Relaxed structures from a DFT study of interstitial C near the interface of SiO2 on Si(001) (model 2)

They can include metastable forms and reference structures, such as a clean host or a free molecule. Learned potentials proposed many of the starting structures, and made any amorphous part.

A periodic cell (CH6O84Si167, charge +2), relaxed in HSE06:
258
Lattice="12.1738 0 0 0 12.1738 0 0.0833 -0.0539 29.9199" pbc="T T T"
H 12.105 8.168 0.085
Si 9.039 6.931 0.217
Si 7.02 10.74 0.549
Si 4.101 5.251 0.685
O 7.835 7.916 0.699
Si 0.927 0.401 0.841
O 8.595 5.562 0.956
Si 10.046 3.002 1.119
O 3.892 6.799 1.1
Si 11.135 7.742 1.104
H 3.522 1.224 1.186
Si 4.912 1.751 1.242
Si 0.004 4.089 1.244
O 2.037 11.426 1.185
Si 10.905 11.635 1.289
O 2.978 9.096 1.926
Si 7.305 8.843 1.953
Si 6.15 0.044 2.226
Si 1.124 2.332 2.312
Si 8.728 4.587 2.258
Si 4.739 3.755 2.381
Si 3.54 7.65 2.439
Si 9.915 1.14 2.506
Si 12.037 6.064 2.479
Si 10.98 9.64 2.483
Si 2.508 10.561 2.481
Si 5.586 8.006 3.535
Si 6.729 4.272 3.552
Si 9.017 9.191 3.642
Si 4.357 11.496 3.631
Si 7.923 0.659 3.653
Si 2.954 3.002 3.682
Si 1.779 6.671 3.716
Si 10.263 5.461 3.841
Si 0.62 10.217 3.846
Si 11.641 1.815 3.887
Si 6.128 6.128 4.908
Si 3.676 1.162 4.98
Si 7.302 2.478 5
Si 4.932 9.716 5.032
Si 8.482 10.997 5.033
Si 2.39 4.832 5.052
Si 9.631 7.356 5.055
Si 0.037 12.104 5.135
Si 10.968 3.657 5.166
Si 1.216 8.424 5.178
Si 4.282 5.484 6.307
Si 1.887 0.57 6.414
Si 5.481 1.835 6.354
Si 9.104 3.04 6.427
Si 7.849 6.711 6.416
Si 11.487 7.895 6.441
Si 3.091 9.098 6.413
Si 6.694 10.367 6.419
Si 10.328 11.546 6.413
Si 0.612 4.276 6.485
Si 6.084 0.017 7.743
Si 4.878 3.665 7.711
Si 3.677 7.271 7.744
Si 9.738 1.205 7.76
Si 1.248 2.402 7.764
Si 8.498 4.879 7.763
Si 12.138 6.093 7.812
Si 7.278 8.541 7.774
Si 10.931 9.736 7.787
Si 2.462 10.922 7.776
Si 7.918 0.592 9.097
Si 11.584 1.796 9.11
Si 3.062 3.052 9.102
Si 6.68 4.259 9.115
Si 10.313 5.468 9.147
Si 1.822 6.728 9.108
Si 5.459 7.922 9.127
Si 9.103 9.136 9.133
Si 0.602 10.357 9.124
Si 4.265 11.594 9.112
Si 7.279 2.393 10.437
Si 2.437 4.888 10.436
Si 12.179 -0.01 10.522
Si 3.645 1.221 10.487
Si 10.947 3.611 10.457
Si 6.106 6.106 10.47
Si 9.722 7.32 10.479
Si 1.206 8.539 10.493
Si 4.866 9.768 10.464
Si 8.536 10.973 10.491
Si 5.48 1.798 11.834
Si 9.112 2.942 11.776
Si 0.607 4.277 11.773
Si 4.261 5.504 11.792
Si 7.92 6.718 11.849
Si 11.527 7.955 11.844
Si 3.018 9.232 11.819
Si 6.687 10.392 11.804
Si 1.836 0.609 11.881
Si 10.356 11.55 11.898
Si 4.906 3.669 13.124
Si 8.529 4.781 13.062
Si 12.111 6.08 13.12
Si 3.696 7.385 13.095
Si 1.216 2.488 13.159
Si 7.362 8.621 13.161
Si 6.028 12.139 13.232
Si 9.672 1.18 13.256
Si 10.971 9.741 13.308
Si 2.419 10.962 13.321
Si 1.767 6.872 14.331
Si 10.31 5.327 14.45
Si 5.518 8.024 14.449
Si 11.572 1.857 14.494
Si 3.088 3.067 14.472
Si 6.74 4.258 14.475
Si 7.804 0.546 14.63
Si 9.115 9.2 14.657
Si 0.584 10.406 14.74
Si 4.264 11.502 14.699
Si 2.818 5.174 15.47
Si 6.409 6.241 15.675
Si 9.368 7.073 15.67
Si 3.627 1.261 15.898
Si 7.261 2.468 15.9
Si 12.11 0.166 16.006
Si 10.927 3.585 15.991
Si 1.307 8.489 15.993
Si 4.938 9.624 16.094
Si 8.466 10.983 16.144
O 7.888 6.678 16.312
O 10.51 7.09 16.838
Si 4.382 6.182 16.877
C 0.132 3.856 17.137
Si 10.069 0.235 17.236
Si 5.399 1.977 17.242
Si 9.216 2.517 17.209
Si 1.252 5.225 17.206
Si 1.787 0.891 17.298
Si 3.323 8.311 17.28
Si 12.03 7.251 17.374
Si 6.783 9.965 17.569
O 4.742 3.181 18.144
O 6.008 0.891 18.277
Si 1.135 2.924 18.33
H 2.202 12.014 18.253
O 2.322 4.301 18.442
Si 4.043 4.582 18.495
O 8.96 3.228 18.673
O 10.504 9.939 18.814
O 11.71 7.612 18.91
O 3.025 8.486 18.887
Si 5.992 11.626 19.022
Si 10.629 11.487 19.299
O 8.992 7.895 19.383
Si 7.402 8.339 19.361
O 6.367 7.057 19.476
Si 10.494 8.501 19.547
O 4.493 11.416 19.597
O 12.134 11.795 19.838
O 0.681 2.872 19.86
O 4.585 5.064 19.928
Si 8.928 3.054 20.285
O 7.003 11.622 20.276
Si 2.983 8.357 20.519
O 9.618 11.772 20.527
Si 5.369 6.347 20.579
H 7.176 9.129 20.587
O 8.077 1.75 20.665
O 10.429 2.82 20.799
O 2.351 0.079 20.852
O 8.26 4.329 21.014
O 4.184 7.369 20.991
O 1.517 7.902 21.009
O 11.035 8.719 21.043
Si 3.669 11.316 20.986
Si 8.203 0.191 21.052
Si 11.97 2.741 21.214
O 3.242 9.785 21.184
Si 0.777 12.128 21.212
O 0.194 1.318 21.845
O 6.252 5.807 21.816
O 11.74 6.404 21.824
Si 0.084 7.929 21.78
O 4.587 11.732 22.232
O 0.11 3.882 22.277
Si 7.311 4.666 22.297
O 0.628 10.964 22.287
H 8.092 -0.027 22.491
O 6.556 3.309 22.75
Si 11.98 5.301 22.966
O 0.17 8.637 23.235
O 8.179 5.172 23.568
Si 12.221 10.217 23.586
Si 4.601 -0.021 23.791
O 4.929 1.548 23.818
O 1.104 5.779 23.768
O 10.704 10.733 23.806
O 10.741 5.291 23.975
Si 6.088 2.603 24.133
O 3.147 11.862 24.422
Si 9.37 4.772 24.606
O 5.723 11.368 24.624
O 9.512 3.162 24.731
O 8.21 10.604 24.809
O 7.309 1.83 24.874
O 0.948 10.531 24.892
O 3.204 5.19 25.026
O 5.562 6.351 24.959
O 6.31 8.86 24.976
Si 9.723 11.081 25.047
O 5.481 3.747 25.078
O 9.647 0.524 25.231
Si 1.627 5.39 25.229
Si 6.725 10.366 25.371
Si 8.821 1.899 25.46
Si 4.715 5.086 25.502
Si 2.375 10.976 25.519
O 0.935 3.976 25.653
Si 6.012 7.584 25.899
O 3.268 9.695 25.928
O 9.151 5.452 26.06
O 1.276 6.609 26.236
O 10.32 10.187 26.249
O 2.885 2.454 26.55
O 7.335 7.219 26.748
Si 1.356 2.903 26.797
O 0.425 1.556 26.869
O 4.824 7.894 26.945
O 2.143 11.777 26.898
O 8.786 2.214 27.041
O 6.649 10.53 26.999
O 4.715 5.141 27.118
H 3.594 2.602 27.181
Si 8.243 6.002 27.282
Si 3.705 8.98 27.319
O 12.01 8.495 27.526
Si 1.077 7.422 27.62
Si 11.13 9.87 27.596
Si 0.895 0.227 27.7
O 7.283 4.785 27.774
O 12.015 11.196 27.891
O 2.41 8.278 27.977
O 5.398 2.899 28.101
O 1.162 3.682 28.184
Si 5.746 4.489 28.156
O 5.471 0.273 28.297
O 4.408 10.028 28.349
Si 5.811 10.852 28.371
O 9.287 0.152 28.538
O 9.114 6.567 28.535
Si 8.864 1.714 28.556
O 0.887 6.271 28.764
O 10.004 9.785 28.785
Si 5.842 1.657 29.051
O 1.268 0.73 29.199
O 7.434 1.797 29.295
Si 1.292 4.787 29.326
O 9.843 2.647 29.439
O 5.463 5.111 29.613
Si 9.391 11.086 29.605
O 2.846 4.743 29.822

A periodic cell (CH6O84Si167), relaxed in HSE06:
258
Lattice="12.1738 0 0 0 12.1738 0 0.0833 -0.0539 29.9199" pbc="T T T"
H 12.116 8.177 0.072
Si 9.057 6.944 0.218
Si 7.032 10.746 0.556
Si 4.121 5.264 0.692
O 7.849 7.921 0.7
Si 0.947 0.404 0.841
O 8.623 5.566 0.942
Si 10.064 3.009 1.117
O 3.925 6.814 1.099
Si 11.158 7.753 1.106
H 3.546 1.234 1.178
Si 0.022 4.099 1.248
O 2.062 11.433 1.182
Si 4.934 1.762 1.251
Si 10.924 11.638 1.285
O 3.011 9.11 1.915
Si 7.328 8.848 1.966
Si 6.17 0.053 2.236
Si 1.147 2.34 2.309
Si 8.752 4.599 2.256
Si 4.76 3.767 2.385
Si 3.568 7.664 2.444
Si 9.942 1.149 2.504
Si 12.064 6.077 2.482
Si 11.011 9.651 2.488
Si 2.534 10.57 2.484
Si 5.609 8.021 3.539
Si 6.757 4.286 3.551
Si 9.049 9.199 3.64
Si 4.376 11.506 3.638
Si 7.95 0.667 3.655
Si 2.975 3.013 3.688
Si 1.813 6.686 3.716
Si 10.29 5.471 3.84
Si 0.655 10.223 3.85
Si 11.668 1.819 3.889
Si 6.156 6.14 4.912
Si 3.7 1.177 4.988
Si 7.333 2.492 4.998
Si 4.963 9.732 5.046
Si 8.515 11.004 5.037
Si 2.414 4.848 5.058
Si 9.662 7.364 5.061
Si 0.07 12.113 5.143
Si 10.996 3.666 5.166
Si 1.25 8.435 5.191
Si 4.316 5.495 6.314
Si 1.918 0.573 6.429
Si 5.512 1.851 6.354
Si 9.137 3.046 6.431
Si 7.883 6.715 6.417
Si 11.526 7.898 6.449
Si 3.13 9.105 6.429
Si 6.731 10.376 6.427
Si 10.359 11.55 6.418
Si 0.641 4.282 6.491
Si 6.125 0.042 7.742
Si 4.914 3.68 7.719
Si 9.767 1.21 7.767
Si 1.278 2.413 7.775
Si 8.533 4.885 7.77
Si 12.169 6.096 7.826
Si 3.717 7.279 7.763
Si 7.31 8.54 7.779
Si 10.965 9.741 7.796
Si 2.506 10.936 7.793
Si 7.95 0.608 9.115
Si 11.612 1.797 9.12
Si 3.099 3.062 9.11
Si 6.722 4.266 9.128
Si 1.86 6.725 9.124
Si 9.137 9.126 9.135
Si 0.641 10.354 9.135
Si 4.325 11.605 9.119
Si 10.348 5.467 9.164
Si 5.509 7.92 9.151
Si 0.041 -0.007 10.525
Si 3.697 1.239 10.49
Si 7.326 2.415 10.47
Si 10.975 3.609 10.476
Si 2.475 4.89 10.459
Si 6.159 6.103 10.502
Si 9.759 7.321 10.499
Si 1.249 8.542 10.506
Si 4.919 9.788 10.469
Si 8.557 10.964 10.479
Si 9.153 2.964 11.829
Si 0.637 4.266 11.79
Si 4.311 5.5 11.813
Si 3.084 9.232 11.814
Si 6.741 10.38 11.834
Si 1.884 0.628 11.873
Si 5.519 1.82 11.86
Si 7.981 6.71 11.896
Si 11.572 7.939 11.863
Si 10.372 11.528 11.873
Si 12.166 6.071 13.143
Si 3.76 7.403 13.08
Si 9.702 1.138 13.234
Si 1.249 2.48 13.177
Si 4.936 3.678 13.181
Si 8.613 4.807 13.162
Si 7.423 8.617 13.209
Si 6.061 12.143 13.238
Si 11.011 9.744 13.298
Si 2.454 10.984 13.288
Si 1.86 6.851 14.292
Si 11.577 1.81 14.468
Si 3.099 3.089 14.517
Si 6.786 4.284 14.529
Si 5.581 7.996 14.484
Si 7.842 0.533 14.633
Si 10.414 5.342 14.575
Si 9.2 9.171 14.703
Si 0.628 10.418 14.698
Si 4.279 11.517 14.685
Si 2.803 5.183 15.549
Si 6.508 6.263 15.78
Si 9.56 7.109 15.849
Si 3.615 1.25 15.914
Si 7.276 2.451 15.902
Si 1.25 8.47 15.884
Si 12.129 0.14 16.006
Si 10.995 3.475 15.979
Si 4.9 9.622 16.067
Si 8.484 10.967 16.159
O 8.011 6.689 16.408
Si 4.413 6.186 16.923
C 0.19 3.561 17.134
Si 11.653 7.464 17.113
Si 5.405 1.971 17.218
Si 9.227 2.548 17.19
Si 1.242 4.951 17.207
Si 3.265 8.3 17.228
Si 10.073 0.242 17.256
Si 1.82 0.746 17.337
Si 6.732 9.973 17.549
O 0.453 6.274 17.727
O 4.819 3.197 18.132
H 2.231 11.735 18.132
O 5.993 0.884 18.267
Si 1.127 2.736 18.363
O 11.274 8.319 18.426
O 2.338 4.154 18.452
Si 4.022 4.542 18.505
O 9.006 3.325 18.644
O 3.009 8.531 18.841
Si 6.001 11.636 19.028
Si 7.218 8.327 19.318
O 9.757 10.189 19.323
O 8.787 7.817 19.352
Si 10.436 11.652 19.436
O 6.199 7.037 19.46
Si 10.166 8.658 19.529
O 4.508 11.417 19.631
O 0.666 2.772 19.91
O 12.013 11.661 19.872
O 4.516 4.987 19.982
Si 8.891 3.195 20.25
O 7.052 11.712 20.261
Si 2.904 8.356 20.45
O 7.879 1.992 20.603
Si 5.248 6.313 20.585
H 6.992 9.118 20.55
O 9.633 0.132 20.682
O 2.276 0.041 20.812
O 10.363 2.911 20.846
O 1.404 7.93 20.873
O 10.909 8.537 20.943
O 8.248 4.483 21
O 4.039 7.318 20.982
Si 3.612 11.297 20.965
Si 8.096 0.464 21.066
Si 11.909 2.695 21.224
O 3.192 9.761 21.165
Si 0.703 12.075 21.195
Si 12.174 7.857 21.678
O 0.074 1.241 21.84
O 6.166 5.838 21.837
O 11.77 6.301 21.764
O 4.507 11.722 22.231
O 0.106 3.791 22.333
Si 7.28 4.736 22.287
O 0.626 10.92 22.291
H 7.901 0.281 22.505
O 6.571 3.351 22.757
Si 11.98 5.242 22.949
O 0.074 8.577 23.138
O 8.149 5.23 23.571
Si 12.197 10.146 23.553
Si 4.567 -0.015 23.777
O 4.932 1.55 23.784
O 1.09 5.75 23.762
O 10.694 10.698 23.805
O 10.727 5.293 23.947
Si 6.081 2.616 24.114
O 3.118 11.877 24.431
Si 9.35 4.797 24.584
O 5.693 11.369 24.607
O 9.475 3.183 24.709
O 8.189 10.62 24.795
O 7.288 1.841 24.881
O 0.955 10.419 24.855
O 3.192 5.208 25.042
O 5.557 6.356 24.964
O 6.299 8.867 24.975
Si 9.709 11.085 25.03
O 5.447 3.745 25.064
O 9.637 0.533 25.194
Si 1.61 5.392 25.228
Si 8.811 1.909 25.443
Si 6.704 10.379 25.359
Si 4.706 5.092 25.503
Si 2.353 10.941 25.492
O 0.934 3.976 25.671
Si 6.011 7.59 25.9
O 3.288 9.693 25.911
O 9.156 5.47 26.049
O 1.249 6.624 26.218
O 10.294 10.202 26.248
O 2.885 2.43 26.557
O 7.338 7.229 26.741
Si 1.364 2.901 26.81
O 0.425 1.559 26.875
O 2.095 11.738 26.868
O 8.808 2.213 27.027
O 4.827 7.897 26.953
O 6.636 10.546 26.986
O 4.717 5.141 27.118
H 3.605 2.613 27.167
Si 8.25 6.014 27.278
Si 3.708 8.989 27.313
O 11.997 8.506 27.516
Si 1.066 7.431 27.61
Si 11.107 9.878 27.593
Si 0.883 0.22 27.697
O 7.288 4.794 27.758
O 11.985 11.206 27.891
O 2.401 8.291 27.955
O 5.405 2.905 28.098
O 1.189 3.682 28.195
Si 5.754 4.494 28.155
O 5.476 0.282 28.301
O 4.405 10.04 28.342
Si 5.815 10.86 28.375
O 9.292 0.158 28.536
Si 8.88 1.721 28.549
O 9.12 6.58 28.528
O 0.893 6.273 28.746
O 9.987 9.787 28.782
Si 5.852 1.666 29.057
O 1.287 0.714 29.187
O 7.446 1.815 29.276
Si 1.307 4.798 29.333
O 9.858 2.655 29.43
O 5.479 5.12 29.608
Si 9.394 11.096 29.614
O 2.866 4.772 29.816

A periodic cell (CH6O84Si167, charge -1, net moment 1 μB), relaxed in HSE06:
258
Lattice="12.1738 0 0 0 12.1738 0 0.0833 -0.0539 29.9199" pbc="T T T"
H 12.116 8.167 0.07
Si 9.064 6.938 0.217
Si 7.04 10.74 0.552
Si 4.126 5.252 0.686
O 7.852 7.915 0.693
Si 0.949 0.399 0.839
O 8.625 5.559 0.935
Si 10.068 3.003 1.109
O 3.912 6.801 1.091
Si 11.16 7.747 1.108
H 3.545 1.226 1.166
Si 4.933 1.753 1.246
Si 0.028 4.095 1.244
O 2.062 11.425 1.176
Si 10.928 11.633 1.286
O 3.006 9.1 1.906
Si 7.33 8.84 1.961
Si 6.168 0.044 2.23
Si 1.147 2.334 2.308
Si 8.754 4.591 2.25
Si 4.759 3.757 2.382
Si 3.564 7.654 2.438
Si 9.941 1.144 2.499
Si 12.064 6.07 2.481
Si 11.011 9.646 2.488
Si 2.533 10.56 2.479
Si 6.757 4.276 3.546
Si 5.606 8.012 3.531
Si 7.948 0.658 3.65
Si 9.047 9.191 3.637
Si 4.374 11.495 3.633
Si 2.974 3.005 3.687
Si 1.812 6.68 3.716
Si 10.289 5.463 3.837
Si 0.655 10.217 3.849
Si 11.666 1.812 3.887
Si 6.152 6.131 4.906
Si 3.696 1.167 4.983
Si 7.327 2.48 4.994
Si 4.959 9.722 5.042
Si 8.51 10.995 5.035
Si 2.411 4.841 5.056
Si 9.659 7.355 5.059
Si 0.066 12.106 5.142
Si 10.992 3.658 5.164
Si 1.247 8.429 5.19
Si 4.312 5.487 6.311
Si 1.914 0.566 6.427
Si 5.506 1.839 6.351
Si 9.131 3.035 6.425
Si 7.878 6.706 6.412
Si 11.522 7.891 6.447
Si 3.126 9.099 6.429
Si 6.725 10.366 6.425
Si 10.353 11.541 6.417
Si 0.638 4.273 6.489
Si 6.115 0.029 7.742
Si 4.905 3.67 7.715
Si 9.758 1.203 7.765
Si 1.273 2.405 7.775
Si 8.522 4.872 7.763
Si 12.165 6.088 7.823
Si 3.713 7.272 7.762
Si 7.303 8.529 7.777
Si 10.959 9.733 7.795
Si 2.501 10.929 7.794
Si 7.938 0.604 9.112
Si 11.605 1.787 9.118
Si 3.094 3.052 9.112
Si 6.71 4.258 9.123
Si 1.858 6.716 9.122
Si 9.129 9.117 9.133
Si 0.634 10.348 9.136
Si 4.317 11.593 9.127
Si 10.34 5.452 9.151
Si 5.503 7.911 9.153
Si 0.029 -0.013 10.529
Si 3.689 1.229 10.496
Si 7.305 2.41 10.469
Si 10.967 3.6 10.47
Si 2.472 4.881 10.46
Si 6.145 6.088 10.503
Si 9.747 7.3 10.484
Si 1.246 8.534 10.502
Si 4.912 9.774 10.478
Si 8.547 10.961 10.472
Si 9.136 2.964 11.815
Si 0.632 4.252 11.786
Si 4.303 5.482 11.826
Si 11.563 7.913 11.838
Si 3.08 9.205 11.826
Si 6.735 10.389 11.836
Si 1.875 0.615 11.878
Si 5.503 1.82 11.874
Si 7.968 6.703 11.887
Si 10.354 11.526 11.873
Si 12.172 6.064 13.133
Si 3.748 7.373 13.105
Si 9.67 1.145 13.226
Si 1.245 2.471 13.178
Si 4.909 3.666 13.213
Si 8.598 4.802 13.154
Si 7.42 8.618 13.193
Si 10.983 9.709 13.26
Si 2.451 10.964 13.287
Si 6.052 12.148 13.254
Si 1.864 6.781 14.33
Si 11.551 1.817 14.441
Si 6.778 4.285 14.533
Si 10.406 5.359 14.546
Si 5.584 8.006 14.47
Si 3.066 3.082 14.563
Si 0.603 10.346 14.642
Si 7.824 0.561 14.66
Si 9.184 9.179 14.696
Si 4.265 11.526 14.698
Si 2.733 5.132 15.671
Si 6.512 6.277 15.758
Si 9.562 7.118 15.842
Si 12.093 0.07 15.894
Si 11.007 3.514 15.945
Si 1.249 8.427 15.877
Si 3.563 1.232 15.957
Si 7.244 2.48 15.954
Si 4.903 9.631 16.058
Si 8.512 10.995 16.163
O 8.016 6.692 16.393
Si 4.446 6.198 16.905
C 0.187 3.541 17.134
Si 11.657 7.43 17.12
Si 9.246 2.575 17.195
Si 3.281 8.29 17.205
Si 10.143 0.305 17.27
Si 1.717 0.611 17.288
Si 5.322 2.038 17.259
Si 1.274 4.891 17.483
Si 6.738 10.031 17.529
O 0.357 6.224 17.795
H 2.069 11.527 18.006
O 4.668 3.254 18.126
O 5.942 0.973 18.32
Si 0.34 2.201 18.264
O 11.291 8.404 18.362
Si 4.016 4.675 18.571
O 9.062 3.331 18.673
O 2.38 4.627 18.708
O 3.023 8.525 18.823
Si 5.991 11.692 19.011
O 8.83 7.854 19.306
Si 7.278 8.417 19.311
O 9.756 10.23 19.352
Si 10.457 11.687 19.429
O 6.256 7.146 19.497
Si 10.202 8.702 19.492
O 4.506 11.424 19.619
O 0.525 2.714 19.824
O 12.012 11.617 19.937
O 4.706 5.027 20.002
O 7.046 11.756 20.245
Si 8.886 3.226 20.274
Si 2.925 8.358 20.43
H 7.116 9.219 20.545
O 9.633 0.21 20.64
O 7.849 2.041 20.621
Si 5.327 6.388 20.608
O 2.282 0.068 20.811
O 1.433 7.915 20.872
O 10.951 8.549 20.902
Si 3.607 11.308 20.946
Si 8.095 0.506 21.042
O 10.315 2.952 20.973
O 8.231 4.531 20.991
O 4.074 7.351 20.986
O 3.178 9.776 21.14
Si 11.889 2.696 21.213
Si 0.717 12.094 21.22
Si 12.198 7.865 21.657
O 11.768 6.318 21.771
O 0.073 1.255 21.864
O 6.231 5.951 21.894
O 4.503 11.715 22.224
O 0.178 3.809 22.277
Si 7.298 4.792 22.297
O 0.689 10.962 22.347
H 7.921 0.292 22.482
O 6.56 3.419 22.768
Si 12.019 5.237 22.923
O 0.093 8.592 23.119
O 8.198 5.235 23.584
Si 12.228 10.15 23.561
O 1.122 5.75 23.749
Si 4.58 -0.011 23.762
O 4.954 1.553 23.762
O 10.721 10.699 23.814
O 10.781 5.254 23.949
Si 6.089 2.633 24.1
O 3.139 11.886 24.443
Si 9.396 4.787 24.586
O 5.71 11.372 24.591
O 9.508 3.175 24.728
O 8.205 10.609 24.787
O 7.305 1.853 24.853
O 0.977 10.398 24.88
O 5.583 6.343 24.97
O 6.31 8.864 24.967
Si 9.723 11.079 25.027
O 5.447 3.727 25.089
O 3.209 5.215 25.055
O 9.641 0.524 25.203
Si 1.625 5.39 25.218
Si 6.716 10.379 25.344
Si 8.817 1.904 25.439
Si 4.722 5.087 25.512
Si 2.377 10.94 25.495
O 0.958 3.968 25.66
Si 6.036 7.586 25.894
O 3.324 9.695 25.908
O 9.199 5.464 26.055
O 1.251 6.615 26.213
O 10.3 10.193 26.25
O 2.897 2.42 26.584
O 7.372 7.229 26.726
Si 1.373 2.897 26.806
O 0.441 1.551 26.866
O 2.116 11.729 26.877
O 8.79 2.199 27.026
O 4.857 7.893 26.954
O 6.645 10.546 26.973
O 4.733 5.143 27.128
H 3.619 2.637 27.178
Si 8.279 6.013 27.269
Si 3.733 8.983 27.308
O 12.013 8.503 27.517
Si 1.082 7.427 27.603
Si 11.12 9.873 27.591
Si 0.898 0.215 27.694
O 7.307 4.8 27.755
O 2.422 8.284 27.939
O 11.997 11.203 27.884
O 5.43 2.906 28.1
O 1.172 3.682 28.187
Si 5.776 4.496 28.159
O 5.49 0.28 28.294
O 4.424 10.033 28.343
Si 5.832 10.858 28.367
O 9.301 0.15 28.533
Si 8.883 1.712 28.547
O 9.138 6.58 28.527
O 0.915 6.273 28.745
O 10.002 9.782 28.782
Si 5.862 1.662 29.058
O 1.29 0.712 29.186
O 7.456 1.802 29.29
Si 1.316 4.792 29.328
O 9.866 2.649 29.42
O 5.496 5.116 29.614
Si 9.405 11.089 29.613
O 2.881 4.751 29.794
